crystal  symmetry  case  method  electron effective mass [m_e]
HITeZr  R3m  sheet, 1L nanosheet  HISS  1.50